{"compound": "amorphous SiO2 with 4.1×10¹⁴ OH/cm²", "system": "p-toluidine adsorbed, 1.45 nm² supercell", "method": "transition-state theory on r2SCAN+rVV10", "remark": "not checked against measurements; one patch of a glass that a learned potential made; the slab has a lower form", "Arrhenius activation energy of molecular desorption (250 °C) [eV]": 1.04, "log10 of the prefactor of molecular desorption in s⁻¹ (250 °C)": 18.6, "log10 of the rate constant of molecular desorption in s⁻¹ (150 °C)": 6.1, "log10 of the rate constant of molecular desorption in s⁻¹ (250 °C)": 8.5, "log10 of the rate constant of molecular desorption in s⁻¹ (350 °C)": 10.1, "log10 of the rate constant of molecular desorption in s⁻¹ (450 °C)": 11.3}
{"compound": "bare (0001) face of ruthenium", "system": "dicarbonyl(cyclopentadienyl)(ethyl)ruthenium adsorbed, 1.01 nm² supercell", "method": "transition-state theory on optB88-vdW//r2SCAN+rVV10", "remark": "not checked against measurements", "Arrhenius activation energy of molecular desorption (250 °C) [eV]": 2.52, "log10 of the rate constant of molecular desorption in s⁻¹ (150 °C)": -10.3, "log10 of the rate constant of molecular desorption in s⁻¹ (250 °C)": -4.5, "log10 of the rate constant of molecular desorption in s⁻¹ (350 °C)": -0.6, "log10 of the rate constant of molecular desorption in s⁻¹ (450 °C)": 2.2}
{"compound": "amorphous TiO2 with 4.1 OH per nm²", "system": "HfCl4 adsorbed on a full inhibitor layer of butylphosphonic acid (bound by BuPO3H2 + OH* → PC4H10O3* + H2O; 3.4 per nm²), less one molecule per cell,, 1.46 nm² cell", "method": "transition-state theory on r2SCAN+rVV10", "remark": "not checked against measurements; a better pose may have been missed; one patch of a glass that a learned potential made; the reference layer relaxed to a lower form; with estimated vibrations", "Arrhenius activation energy of molecular desorption (250 °C) [eV]": 1.35, "log10 of the prefactor of molecular desorption in s⁻¹ (250 °C)": 17.2, "log10 of the rate constant of molecular desorption in s⁻¹ (150 °C)": 1.1, "log10 of the rate constant of molecular desorption in s⁻¹ (250 °C)": 4.2, "log10 of the rate constant of molecular desorption in s⁻¹ (350 °C)": 6.3}
{"compound": "(-111) facet of monoclinic HfO2 bearing 2.3 terminal and 2.3 bridging hydroxyl (OH) groups per square nanometer", "system": "aniline adsorbed, 1.31 nm² supercell", "method": "transition-state theory on ωB97M-V//r2SCAN+rVV10", "remark": "not checked against measurements", "Arrhenius activation energy of molecular desorption (250 °C) [eV]": 1.70, "log10 of the rate constant of molecular desorption in s⁻¹ (150 °C)": -2.1, "log10 of the rate constant of molecular desorption in s⁻¹ (250 °C)": 1.7, "log10 of the rate constant of molecular desorption in s⁻¹ (350 °C)": 4.3, "log10 of the rate constant of molecular desorption in s⁻¹ (450 °C)": 6.2}
{"compound": "amorphous Al2O3 with 7.2×10¹⁴ OH/cm²", "system": "MoOF4 adsorbed on a full inhibitor layer of bis(dimethylamino)dimethylsilane (bound by SiMe2(NMe2)2 + H* → SiC4H12N* + C2H7N; 1.8 per nm²), 1.11 nm² supercell", "method": "transition-state theory on optB88-vdW//r2SCAN+rVV10", "remark": "not checked against measurements; one patch of a glass that a learned potential made; the slab has a lower form; with estimated vibrations", "Arrhenius activation energy of molecular desorption (400 °C) [eV]": 1.29, "log10 of the rate constant of molecular desorption in s⁻¹ (250 °C)": 5.2, "log10 of the rate constant of molecular desorption in s⁻¹ (400 °C)": 7.9, "log10 of the rate constant of molecular desorption in s⁻¹ (550 °C)": 9.7}
{"compound": "AlN(0001) with 3/4 ML NH2 and 1/4 ML NH3 on the top-layer Al atoms", "system": "ethanol adsorbed, 1.00 nm² supercell", "method": "transition-state theory on optB88-vdW//r2SCAN+rVV10", "remark": "not checked against measurements; the polar slab has an unscreened field", "Arrhenius activation energy of molecular desorption (250 °C) [eV]": 0.40, "log10 of the rate constant of molecular desorption in s⁻¹ (150 °C)": 11.4, "log10 of the rate constant of molecular desorption in s⁻¹ (250 °C)": 12.3, "log10 of the rate constant of molecular desorption in s⁻¹ (350 °C)": 12.9}
{"compound": "bare Mo(110)", "system": "bis(acetylacetonato)dioxomolybdenum adsorbed on a full inhibitor layer of acetic acid (bound by AcOH → C2H3O* + O* + ½ H2; 3.9 per nm²), 1.54 nm² cell", "method": "transition-state theory on r2SCAN+rVV10", "remark": "not checked against measurements; with estimated vibrations", "Arrhenius activation energy of molecular desorption (250 °C) [eV]": 3.32, "log10 of the prefactor of molecular desorption in s⁻¹ (250 °C)": 22.2, "log10 of the rate constant of molecular desorption in s⁻¹ (150 °C)": -17.4, "log10 of the rate constant of molecular desorption in s⁻¹ (250 °C)": -9.8, "log10 of the rate constant of molecular desorption in s⁻¹ (350 °C)": -4.7}
{"compound": "a-MoO3 with 4.1 OH/nm² (Mo native oxide model)", "system": "MoO2Cl2 adsorbed, 1.46 nm² supercell", "method": "transition-state theory on r2SCAN+rVV10", "remark": "not checked against measurements; one patch of a glass that a learned potential made", "Arrhenius activation energy of molecular desorption (250 °C) [eV]": 0.83, "log10 of the prefactor of molecular desorption in s⁻¹ (250 °C)": 17.6, "log10 of the rate constant of molecular desorption in s⁻¹ (150 °C)": 7.7, "log10 of the rate constant of molecular desorption in s⁻¹ (250 °C)": 9.6, "log10 of the rate constant of molecular desorption in s⁻¹ (350 °C)": 10.9, "log10 of the rate constant of molecular desorption in s⁻¹ (450 °C)": 11.8}
{"compound": "β-Si3N4(0001) with 6.0 OH and 6.0 NH per nm²", "system": "(1,3-cyclohexadiene)(p-cymene)ruthenium adsorbed, 1.50 nm² cell", "method": "transition-state theory on ωB97M-V//r2SCAN+rVV10", "remark": "not checked against measurements; the slab has a lower form", "Arrhenius activation energy of molecular desorption (250 °C) [eV]": 0.90, "log10 of the rate constant of molecular desorption in s⁻¹ (150 °C)": 7.9, "log10 of the rate constant of molecular desorption in s⁻¹ (250 °C)": 9.9, "log10 of the rate constant of molecular desorption in s⁻¹ (350 °C)": 11.3, "log10 of the rate constant of molecular desorption in s⁻¹ (450 °C)": 12.3}
{"compound": "monoclinic ZrO2(-111), hydroxylated (4.5 bridging OH per nm²)", "system": "H2O adsorbed on a full inhibitor layer of acetylacetone (enol) (bound by Hacac + OH* → C5H7O2* + H2O; 3.0 per nm²), 1.33 nm² supercell", "method": "transition-state theory on optB88-vdW//r2SCAN+rVV10", "remark": "r2SCAN+rVV10 missed its lab check on layers' densities and losses", "Arrhenius activation energy of molecular desorption (250 °C) [eV]": 0.67, "log10 of the rate constant of molecular desorption in s⁻¹ (150 °C)": 8.7, "log10 of the rate constant of molecular desorption in s⁻¹ (250 °C)": 10.3, "log10 of the rate constant of molecular desorption in s⁻¹ (350 °C)": 11.3, "log10 of the rate constant of molecular desorption in s⁻¹ (450 °C)": 12.0}
{"compound": "TiN (100), bare", "system": "WF6 adsorbed on a full inhibitor layer of acetylacetone (enol) (bound by Hacac → C5H7O2* + ½ H2; 3.4 per nm²), 1.78 nm² supercell", "method": "transition-state theory on optB88-vdW//r2SCAN+rVV10", "remark": "not checked against measurements; each molecule is taken to wait as the bound ion; its electronic state is in doubt; the adsorbed precursor is ionized, so this holds only at about one per cell; with estimated vibrations", "Arrhenius activation energy of molecular desorption (400 °C) [eV]": 1.10, "log10 of the rate constant of molecular desorption in s⁻¹ (250 °C)": 4.9, "log10 of the rate constant of molecular desorption in s⁻¹ (400 °C)": 7.3, "log10 of the rate constant of molecular desorption in s⁻¹ (550 °C)": 8.7}
{"compound": "model native oxide of Cu: Cu2O(100), bridging OH coverage 5.6 per nm²", "system": "tricarbonyl(trimethylenemethane)ruthenium adsorbed on a full inhibitor layer of (dimethylamino)trimethylsilane (bound by SiMe3(NMe2) + H* → SiC3H9* + C2H7N; 2.8 per nm²), less one molecule per cell,, 1.43 nm² supercell", "method": "transition-state theory on optB88-vdW//r2SCAN+rVV10", "remark": "not checked against measurements; with estimated vibrations", "Arrhenius activation energy of molecular desorption (250 °C) [eV]": 0.78, "log10 of the rate constant of molecular desorption in s⁻¹ (150 °C)": 8.2, "log10 of the rate constant of molecular desorption in s⁻¹ (250 °C)": 10.0, "log10 of the rate constant of molecular desorption in s⁻¹ (350 °C)": 11.2}
{"compound": "amorphous Ta2O5 with 4.7×10¹⁴ OH/cm²", "system": "dimethylbis(methylcyclopentadienyl)hafnium adsorbed, 1.27 nm² supercell", "method": "transition-state theory on r2SCAN+rVV10", "remark": "not checked against measurements; one patch of a glass that a learned potential made; the slab has a lower form", "Arrhenius activation energy of molecular desorption (250 °C) [eV]": 1.32, "log10 of the prefactor of molecular desorption in s⁻¹ (250 °C)": 18.4, "log10 of the rate constant of molecular desorption in s⁻¹ (150 °C)": 2.6, "log10 of the rate constant of molecular desorption in s⁻¹ (250 °C)": 5.7, "log10 of the rate constant of molecular desorption in s⁻¹ (350 °C)": 7.7, "log10 of the rate constant of molecular desorption in s⁻¹ (450 °C)": 9.1}
{"compound": "native oxide of Co metal (wurtzite CoO(0001) model, 5.7 bridging OH groups per nm²)", "system": "MoF6 adsorbed, 1.40 nm² supercell", "method": "transition-state theory on r2SCAN+rVV10", "remark": "not checked against measurements; includes a rearrangement of the surface", "Arrhenius activation energy of molecular desorption (250 °C) [eV]": 3.02, "log10 of the prefactor of molecular desorption in s⁻¹ (250 °C)": 17.2, "log10 of the rate constant of molecular desorption in s⁻¹ (150 °C)": -18.8, "log10 of the rate constant of molecular desorption in s⁻¹ (250 °C)": -11.9, "log10 of the rate constant of molecular desorption in s⁻¹ (350 °C)": -7.2, "log10 of the rate constant of molecular desorption in s⁻¹ (450 °C)": -3.9}
{"compound": "bare (110) face of tungsten", "system": "Mo(CO)6 adsorbed on a full inhibitor layer of aniline (bound by aniline → C6H6N* + ½ H2; 2.0 per nm²), less one molecule per cell,, 1.48 nm² supercell", "method": "transition-state theory on r2SCAN+rVV10", "remark": "not checked against measurements; the adsorbed molecule has taken so much charge that it has all but reacted; with estimated vibrations", "Arrhenius activation energy of molecular desorption (250 °C) [eV]": 5.43, "log10 of the prefactor of molecular desorption in s⁻¹ (250 °C)": 19.5, "log10 of the rate constant of molecular desorption in s⁻¹ (150 °C)": -45.2, "log10 of the rate constant of molecular desorption in s⁻¹ (250 °C)": -32.8, "log10 of the rate constant of molecular desorption in s⁻¹ (350 °C)": -24.4}
{"compound": "bare Cu(111)", "system": "tetrakis(dimethylamido)hafnium adsorbed on a full inhibitor layer of butyl(dimethylamino)dimethylsilane (bound by SiMe2(nBu)(NMe2) → SiC8H20N* + ½ H2; 1.3 per nm²), 1.48 nm² cell", "method": "transition-state theory on optB88-vdW//r2SCAN+rVV10", "remark": "not checked against measurements; with estimated vibrations", "Arrhenius activation energy of molecular desorption (250 °C) [eV]": 0.98, "log10 of the rate constant of molecular desorption in s⁻¹ (150 °C)": 7.4, "log10 of the rate constant of molecular desorption in s⁻¹ (250 °C)": 9.6, "log10 of the rate constant of molecular desorption in s⁻¹ (350 °C)": 11.1}
{"compound": "bare (111) face of platinum", "system": "HfCl4 adsorbed on a full inhibitor layer of acetylacetone (enol) (bound by Hacac → C5H7O2* + ½ H2; 2.4 per nm²), less one molecule per cell,, 1.67 nm² supercell", "method": "transition-state theory on r2SCAN+rVV10", "remark": "not checked against measurements; with estimated vibrations", "Arrhenius activation energy of molecular desorption (250 °C) [eV]": 2.09, "log10 of the prefactor of molecular desorption in s⁻¹ (250 °C)": 17.2, "log10 of the rate constant of molecular desorption in s⁻¹ (150 °C)": -7.7, "log10 of the rate constant of molecular desorption in s⁻¹ (250 °C)": -2.9, "log10 of the rate constant of molecular desorption in s⁻¹ (350 °C)": 0.3}